Calculated properties

Compound & Symmetry & System & Method & Lowest optical phonon at the zone centre (negative if imaginary) [cm⁻¹] \\
\hline
YLuIn$_2$Al$_4$ & P4/mmm & - & DFT-PBEsol & 83.75 \\
L12 TiAl3 & Pm-3m & -3% uniaxial strain along [110], other dimensions held & EAM (force field) & 238.1 \\